{"formula": "GaAl₅N₆", "case": "(101̄0) thin film, about 9 Å thick ({11-20} on the underlying hexagonal axes)", "xc": "PBEsol", "electron affinity [eV]": 3.08}
{"formula": "NbSnS₂", "sg": "P6₃/mmc, #194", "case": "point defect Al_Sn, 1 in 8", "xc": "PBE", "substitution energy E_sub [eV]": 0.38}
{"formula": "NiCu (001) surface", "sg": "P4/nmm, #129", "case": "21.1 Å film", "xc": "PBEsol", "work function [eV]": 4.75}
{"formula": "orthorhombic platinum silicide", "sg": "Pnma, #62", "xc": "SCAN", "electronic DOS in a window of about ±0.4 eV centered on the Fermi energy [states/eV per atom]": 0.244}
{"formula": "BiSbTe₃", "sg": "R3m, #160", "case": "free-standing 2D crystal, 3 layers", "xc": "r2SCAN+D3(BJ)", "calculated lowest direct bandgap [eV]": 0.477}
{"formula": "HZO (001) surface", "sg": "P2₁, #4", "case": "15.9 Å film", "xc": "HSE06@PBE", "electron affinity [eV]": 1.32}
{"formula": "Ga3AsP2O12", "sg": "C2", "xc": "PBEsol", "E_form [eV per atom]": -1.96}
{"formula": "TiGeO4", "sg": "Cmmm", "case": "(010) surface, 16.3 Å film", "xc": "HSE06", "calculated lowest direct bandgap [eV]": 2.627}
{"formula": "HfPtSe₂Te₂", "sg": "Pm, #6", "case": "free-standing 2D crystal, 2 layers", "xc": "PBE+D3(BJ)", "remark": "doubtful", "work function [eV]": 4.31}
{"formula": "CaGa2", "sg": "P63/mmc", "case": "(11-20) surface, 9.0 Å film", "xc": "revPBE", "electronic DOS in a window of about ±0.2 eV centered on the Fermi energy [states/eV per atom]": 0.661}
{"formula": "YInAl₆O₁₂", "sg": "P1, #1", "xc": "MACE-MPA-0 (machine-learned potential)", "E_form [eV per atom]": -2.97}
{"formula": "ThAgPO", "sg": "P4/nmm", "xc": "optB86b-vdW", "electronic DOS in a window of about ±0.2 eV centered on the Fermi energy [states/eV per atom]": 0.018}